First-principles data

monoclinic Mo4O11 (Pc) | r²SCAN+U | energy separation to the next valence band of the same spin 0.00 eV
Sr2CrSbO6 (C2/m) | r²SCAN+U | energy separation to the next valence band of the same spin 0.19 eV
cubic Fr2AgAmCl6 (Fm-3m) | r²SCAN+rVV10 | energy separation to the next valence band of the same spin 0.02 eV
monoclinic MgV3O8 (C2/c) | r²SCAN+U | energy separation to the next valence band of the same spin 0.03 eV
Rb2VSe5 (C2) | r²SCAN+rVV10 | energy separation to the next valence band of the same spin 0.00 eV
tetragonal CoZrSbO6 (P42nm) | r²SCAN+U | energy separation to the next valence band of the same spin 0.28 eV
monoclinic VOF2 (Cc) | r²SCAN+U | energy separation to the next valence band of the same spin 0.00 eV
monoclinic Li4(O2)9 (P21/c) | r²SCAN | energy separation to the next valence band of the same spin 0.00 eV | depth of the opposite-spin valence-band top below the VBM 0.54 eV
trigonal RbRuTeO6 (P312) | r²SCAN | energy separation to the next valence band of the same spin 0.12 eV
Li2FeO3 (C2) | r²SCAN+U | energy separation to the next valence band of the same spin 0.00 eV
monoclinic K2NbI4Br2 (C2/m) | r²SCAN+rVV10 | energy separation to the next valence band of the same spin 0.63 eV
Cs2InCrCl6 (Fm-3m) | r²SCAN+U+rVV10 | energy separation to the next valence band of the same spin 0.74 eV